When Pb2MgSSe2 in Imm2 is calculated with r2SCAN+SOC, the hole mass (harmonic mean over directions) is 0.213 m_e.
When SnTiS2Se2 in C2, #5 is calculated with GGA-PBEsol, the hole mass (harmonic mean over directions) is 0.944 m_e.
When AlSb3S2Se4 in Cm, #8 is calculated with r²SCAN (remark: doubtful), the hole mass (harmonic mean over directions) is 0.740 m_e.
When CaPdSb2O6 in R3, #146 is calculated with MN12-L (remark: doubtful), the hole mass (harmonic mean over directions) is 5.928 m_e.
When CdHg3O4 in Pm is calculated with r2SCAN+D3(BJ), the hole mass (harmonic mean over directions) is 1.079 m_e, the shear modulus (Hill average) is 15.20 GPa, the Young's modulus (Hill average) is 42.31 GPa, the highest zone-centre vibration of the computed cell is 585.9 cm⁻¹ and the Poisson's ratio (Hill average) is 0.392.
We ran SCAN+rVV10 on AlNbO4 in F-43m (remark: doubtful) and found that its hole mass (harmonic mean over directions) is 2.320 m_e.
We ran LDA on TlCdPCl6 in P312 and found that its hole mass (harmonic mean over directions) is 1.171 m_e.
We ran r²SCAN on Ba3As3P3N8O6 in P1, #1 (remark: doubtful) and found that its hole mass (harmonic mean over directions) is 1.760 m_e.
When Cu2HgSnTe3Se in Cm is calculated with HSE, the hole mass (harmonic mean over directions) is 0.137 m_e and the energy of mixing from Cu2HgSnTe4 and Cu2HgSnSe4 in the I-42m structure is 7.731 meV/atom.
We ran r2SCAN+SOC on Cd2SnGeBr8 in P-1 (remark: doubtful) and found that its hole mass (harmonic mean over directions) is 1.045 m_e.
When Ga3BN2P2 in P-4m2, #115 is calculated with LDA (remark: doubtful), the hole mass (harmonic mean over directions) is 0.249 m_e.
When SrGeCl6 in Fm-3m, #225 is calculated with HSE (remark: doubtful), the hole mass (harmonic mean over directions) is 2.184 m_e.
When Rb4H3I in Pm-3m, #221 is calculated with r²SCAN (remark: doubtful), the hole mass (harmonic mean over directions) is 2.061 m_e.
When Bi2Sb2S3Se3 in R3m, #160 is calculated with rVV10, the hole mass (harmonic mean over directions) is 0.406 m_e.
We ran N12 on AgBO2 in C2/m, #12 and found that its hole mass (harmonic mean over directions) is 1.988 m_e.
When ZrGeO4 in Pmn2_1, #31 is calculated with r²SCAN, the hole mass (harmonic mean over directions) is 1.815 m_e.
When H2AlCoO4 in Cm is calculated with r²SCAN (remark: doubtful), the hole mass (harmonic mean over directions) is 4.271 m_e.
When Ga2Sb2Te5Se in Cm, #8 is calculated with r2SCAN+D4+SOC, the hole mass (harmonic mean over directions) is 0.485 m_e.
We ran BEEF-vdW on Ba4BiAsO8 in Cmmm, #65 and found that its hole mass (harmonic mean over directions) is 1.307 m_e.
When SbGaF6 in R-3, #148 is calculated with GGA-PBEsol (remark: doubtful), the hole mass (harmonic mean over directions) is 1.897 m_e.
When Cs2AgRhF6 in Fm-3m is calculated with r²SCAN (remark: doubtful), the hole mass (harmonic mean over directions) is 6.967 m_e.
We ran GGA-PBEsol on Li2TlSbBr6 in R-3, #148 and found that its hole mass (harmonic mean over directions) is 0.573 m_e, its shear modulus (Hill average) is 7.86 GPa, its Young's modulus (Hill average) is 20.05 GPa, its elastic constant C11 is 30.39 GPa and its elastic constant C12 is 10.12 GPa.
We ran BEEF-vdW on YVS4 in P-1 (remark: doubtful) and found that its hole mass (harmonic mean over directions) is 2.296 m_e.
We ran GGA-PBEsol on RbKZn2Sb2 in P-3m1, #164 and found that its hole mass (harmonic mean over directions) is 0.086 m_e, its shear modulus (Hill average) is 19.22 GPa, its Young's modulus (Hill average) is 46.81 GPa, its elastic constant C11 is 84.48 GPa and its elastic constant C12 is 25.97 GPa.
We ran r2SCAN+rVV10 on Y3LuNi4Sb4 in P-43m, #215 and found that its hole mass (harmonic mean over directions) is 0.226 m_e and its energy of mixing from YNiSb and LuNiSb in the F-43m structure is 2.541 meV/atom.
When TiGeO4 in I-4m2, #119 is calculated with GGA-PBEsol, the hole mass (harmonic mean over directions) is 1.776 m_e.
When AlInS2Se in Cc, #9 is calculated with r²SCAN (remark: doubtful), the hole mass (harmonic mean over directions) is 2.405 m_e.
When Pb3SrNb2O9 in P-3m1, #164 is calculated with LDA (remark: doubtful), the hole mass (harmonic mean over directions) is 0.555 m_e.
When GaAlPSb in I2_12_12_1, #24 is calculated with HLE17, the hole mass (harmonic mean over directions) is 0.206 m_e.
When LiTiRuAs in F-43m is calculated with AM05, the hole mass (harmonic mean over directions) is 0.786 m_e.
When CsRbLi2Te2 in P4mm, #99 is calculated with r²SCAN, the hole mass (harmonic mean over directions) is 0.804 m_e.
When AgCa2GaSe4 in I-42m, #121 is calculated with GGA-PBEsol, the hole mass (harmonic mean over directions) is 2.168 m_e, the elastic constant C11 is 46.52 GPa, the elastic constant C12 is 42.12 GPa, the elastic constant C13 is 40.20 GPa and the elastic constant C33 is 56.65 GPa.